Simulation summary

| compound | space group | theory | result |
|---|---|---|---|
| Ba6Rh2PdAg | R3, No. 146 | r²SCAN | electric field gradient Vzz at Pd -3.38 ×10²¹ V/m²; quadrupole asymmetry parameter for palladium 0.00; modulus of the palladium nuclear quadrupole coupling e²Qq/h 54.0 MHz; highest Pd NQR frequency 16.2 MHz; electric field gradient Vzz at Ag -4.75 ×10²¹ V/m²; quadrupole asymmetry parameter for silver 0.00 |
| Ba3GeI2 | Fddd, No. 70 | r²SCAN+rVV10 | electric field gradient Vzz at Ge 1.25 ×10²¹ V/m²; quadrupole asymmetry parameter for germanium 0.10; modulus of the germanium nuclear quadrupole coupling e²Qq/h 5.91 MHz; highest Ge NQR frequency 0.984 MHz |
| Li4FeW3O12 | P2 | r²SCAN+U | electric field gradient Vzz at Fe -15.1 ×10²¹ V/m²; quadrupole asymmetry parameter for iron 0.95 |
| Zr5Ti2In5 | C2/m, No. 12 | r²SCAN | electric field gradient Vzz at Ti 1.16 ×10²¹ V/m²; quadrupole asymmetry parameter for titanium 0.42; modulus of the titanium nuclear quadrupole coupling e²Qq/h 6.95 MHz; highest Ti NQR frequency 1.46 MHz |
| CsRb2AlBi2 | Ibam, No. 72 | r²SCAN+rVV10 | electric field gradient Vzz at Bi -41.5 ×10²¹ V/m²; quadrupole asymmetry parameter for bismuth 0.33; modulus of the bismuth nuclear quadrupole coupling e²Qq/h 423 MHz; highest Bi NQR frequency 69.9 MHz |
| SrCaNiGa | R3m | r²SCAN+rVV10 | electric field gradient Vzz at Sr -2.46 ×10²¹ V/m²; quadrupole asymmetry parameter for strontium 0.00; modulus of the strontium nuclear quadrupole coupling e²Qq/h 18.1 MHz; highest Sr NQR frequency 3.02 MHz; electric field gradient Vzz at Ca 0.22 ×10²¹ V/m²; quadrupole asymmetry parameter for calcium 0.00 |
| Sn5(PO4)6 | R-3, No. 148 | r²SCAN | electric field gradient Vzz at P -1.21 ×10²¹ V/m²; quadrupole asymmetry parameter for phosphorus 0.95 |
| Ba2Ti2Fe2As4O | I4/mmm, No. 139 | r²SCAN | electric field gradient Vzz at Ba -4.45 ×10²¹ V/m²; quadrupole asymmetry parameter for barium 0.39; modulus of the barium nuclear quadrupole coupling e²Qq/h 25.4 MHz; highest Ba NQR frequency 13.0 MHz; electric field gradient Vzz at Ti 7.61 ×10²¹ V/m²; quadrupole asymmetry parameter for titanium 0.16 |
| Zr2AgSn | P4/mmm, No. 123 | r²SCAN | electric field gradient Vzz at Zr 4.74 ×10²¹ V/m²; quadrupole asymmetry parameter for zirconium 0.72; modulus of the zirconium nuclear quadrupole coupling e²Qq/h 20.2 MHz; highest Zr NQR frequency 5.59 MHz; electric field gradient Vzz at Ag -6.68 ×10²¹ V/m²; quadrupole asymmetry parameter for silver 0.00 |
| Ba3SrBi6Se13 | P21/m, No. 11 | r²SCAN+rVV10 | electric field gradient Vzz at Sr 1.74 ×10²¹ V/m²; quadrupole asymmetry parameter for strontium 0.49; modulus of the strontium nuclear quadrupole coupling e²Qq/h 12.8 MHz; highest Sr NQR frequency 2.10 MHz |
| Sr2ScAg3Sb4 | P-4m2, No. 115 | r²SCAN+rVV10 | electric field gradient Vzz at Sr 0.31 ×10²¹ V/m²; quadrupole asymmetry parameter for strontium 0.70; modulus of the strontium nuclear quadrupole coupling e²Qq/h 2.27 MHz; highest Sr NQR frequency 0.363 MHz; electric field gradient Vzz at Sc -0.34 ×10²¹ V/m²; quadrupole asymmetry parameter for scandium 0.00 |
| La2RuAuIn | P21/m, No. 11 | r²SCAN | electric field gradient Vzz at Ru -17.5 ×10²¹ V/m²; quadrupole asymmetry parameter for ruthenium 0.19; modulus of the ruthenium nuclear quadrupole coupling e²Qq/h 194 MHz; highest Ru NQR frequency 57.9 MHz; electric field gradient Vzz at In -18.8 ×10²¹ V/m²; quadrupole asymmetry parameter for indium 0.04 |
| CsCrTiF6 | C2, No. 5 | r²SCAN+U | electric field gradient Vzz at Cr -5.43 ×10²¹ V/m²; quadrupole asymmetry parameter for chromium 0.03; modulus of the chromium nuclear quadrupole coupling e²Qq/h 19.7 MHz; highest Cr NQR frequency 9.85 MHz; electric field gradient Vzz at Ti 3.46 ×10²¹ V/m²; quadrupole asymmetry parameter for titanium 0.22 |
| Hf2PdP2 | P63/mmc, No. 194 | r²SCAN | electric field gradient Vzz at Hf -2.11 ×10²¹ V/m²; quadrupole asymmetry parameter for hafnium 0.00; modulus of the hafnium nuclear quadrupole coupling e²Qq/h 172 MHz; highest Hf NQR frequency 36.8 MHz |
| Zr3Ti2Bi3 | P63/mcm, No. 193 | r²SCAN | electric field gradient Vzz at Zr -0.18 ×10²¹ V/m²; quadrupole asymmetry parameter for zirconium 0.28; modulus of the zirconium nuclear quadrupole coupling e²Qq/h 0.771 MHz; highest Zr NQR frequency 0.228 MHz; electric field gradient Vzz at Ti -3.18 ×10²¹ V/m²; quadrupole asymmetry parameter for titanium 0.00 |
| EuHf(AsO4)2 | C2 | r²SCAN | electric field gradient Vzz at Eu -11.8 ×10²¹ V/m²; quadrupole asymmetry parameter for europium 0.77; modulus of the europium nuclear quadrupole coupling e²Qq/h 258 MHz; highest Eu NQR frequency 70.9 MHz; electric field gradient Vzz at Hf -19.9 ×10²¹ V/m²; quadrupole asymmetry parameter for hafnium 0.32 |
| KLiBaZnF6 | F-43m | r²SCAN | electric field gradient Vzz at K 0.00 ×10²¹ V/m²; electric field gradient Vzz at Li 0.00 ×10²¹ V/m²; electric field gradient Vzz at Ba 0.00 ×10²¹ V/m²; electric field gradient Vzz at Zn 0.00 ×10²¹ V/m²; electric field gradient Vzz at F 4.47 ×10²¹ V/m²; quadrupole asymmetry parameter for fluorine 0.56 |
| Cs2HgNpCl6 | Pmmn, No. 59 | r²SCAN+rVV10 | electric field gradient Vzz at Cs 4.80 ×10²¹ V/m²; quadrupole asymmetry parameter for cesium 0.37; modulus of the cesium nuclear quadrupole coupling e²Qq/h 0.398 MHz; highest Cs NQR frequency 0.084 MHz |
| Ge3Se2I2 | C2/m, No. 12 | r²SCAN+rVV10 | electric field gradient Vzz at Se -4.51 ×10²¹ V/m²; quadrupole asymmetry parameter for selenium 0.37; electric field gradient Vzz at I 14.5 ×10²¹ V/m²; quadrupole asymmetry parameter for iodine 0.42; modulus of the iodine nuclear quadrupole coupling e²Qq/h 241 MHz; highest I NQR frequency 69.8 MHz |
| C12H12CuN12 | C2/c, No. 15 | r²SCAN+rVV10 | electric field gradient Vzz at Cu -6.65 ×10²¹ V/m²; quadrupole asymmetry parameter for copper 0.89; modulus of the copper nuclear quadrupole coupling e²Qq/h 35.4 MHz; highest Cu NQR frequency 19.9 MHz |
| TaMo6 | I4/mmm, No. 139 | r²SCAN | electric field gradient Vzz at Ta 3.57 ×10²¹ V/m²; quadrupole asymmetry parameter for tantalum 0.00; modulus of the tantalum nuclear quadrupole coupling e²Qq/h 273 MHz; highest Ta NQR frequency 58.6 MHz |
| ordered Sr0.5Ca0.5Au2 | Immm, No. 71 | r²SCAN | electric field gradient Vzz at Sr 1.48 ×10²¹ V/m²; quadrupole asymmetry parameter for strontium 0.48; modulus of the strontium nuclear quadrupole coupling e²Qq/h 10.9 MHz; highest Sr NQR frequency 1.78 MHz; electric field gradient Vzz at Ca -1.55 ×10²¹ V/m²; quadrupole asymmetry parameter for calcium 0.45 |
| BaCa4Si3 | P4/mmm, No. 123 | r²SCAN | electric field gradient Vzz at Ba 7.44 ×10²¹ V/m²; quadrupole asymmetry parameter for barium 0.00; modulus of the barium nuclear quadrupole coupling e²Qq/h 42.5 MHz; highest Ba NQR frequency 21.2 MHz; electric field gradient Vzz at Ca -0.60 ×10²¹ V/m²; quadrupole asymmetry parameter for calcium 0.96 |
| Zr2TaRu5B2 | P4/mbm | r²SCAN | electric field gradient Vzz at Zr 4.75 ×10²¹ V/m²; quadrupole asymmetry parameter for zirconium 0.50; modulus of the zirconium nuclear quadrupole coupling e²Qq/h 20.2 MHz; highest Zr NQR frequency 5.80 MHz; electric field gradient Vzz at Ta -2.79 ×10²¹ V/m²; quadrupole asymmetry parameter for tantalum 0.00 |